Simulation summary

niobium titanium tungsten nitride (NbTi$_2$W$_3$N$_6$) (P3m1) by DFT-PBEsol => volume 9.9 Å3/atom
cubic ZnS, -2% biaxial strain in the (001) plane by PBE0@PBE => calculated band gap 4.30 eV [lab value: unstrained ZnS (β, F-43m): band gap = 3.6 eV (0 K)]
Li2InGaO4 (C2/m) by DFT-r2SCAN => ΔH$_f$ -2.03 eV per atom
Fe4GeSi3 (R3), +2% biaxial strain in the (0001) plane by DFT-PBEsol => a-axis lattice constant 6.403 angstrom, lattice parameter c 7.664 angstrom, crystallographic density D$_x$ 6.961 g cm⁻³, mean distance to the closest neighbouring atom 2.294 angstrom, shortest Ge–neighbor distance in the first coordination shell 2.296 angstrom, d$_{max}$ from Ge to its first coordination shell 2.816 angstrom
lutetium gallium aluminum oxide (LuGa$_2$AlO$_6$) (Cm) by SCAN => average electron effective mass 0.35 m₀
Y2FeC4 (Ibam) by DFT-PBE => ΔH$_f$ -0.31 eV per atom
Bi2Te3-type In$_2$Te$_3$ (R$\bar{3}$m) by r2SCAN+D3(BJ) => DOS within ~0.2 eV of E$_F$ 0.222 states/eV per atom
Zn$_6$CN$_2$Te (Pmn2$_1$), +3.6% biaxial strain in the (100) plane, other dimensions held by PET-MAD-S 1.6 (machine-learned potential) => E$_{strained}$ − E$_{unstrained}$ 12.32 meV/atom, average in-plane stress (tensile positive) 2.912 GPa